Simulation summary

Q: What does DFT-PBEsol give for Sr2BeP2 [Cmc2_1, no. 36]?
A: The bulk modulus B is 49 GPa.

Task: estimate the DFT-PBEsol result for AgGa2Ge5 [Fmmm].
Answer: density of electronic states g(E) within roughly 0.2 eV on either side of the Fermi level 0.382 states/eV per atom

Q: What does DFT-r2SCAN give for silica [C222_1, no. 20] (+3.6% shear, axes [100] and [010])?
A: The mean nearest-neighbour (NN) spacing is 1.607 Å, the minimum first-shell distance around O is 1.602 Å and the maximum first-shell O–neighbour separation r_max is 1.615 Å.

Q: What does vdW-DF3-opt1 give for AuRhIn2 [P4/mmm]?
A: The heat of formation is -0.21 eV atom⁻¹.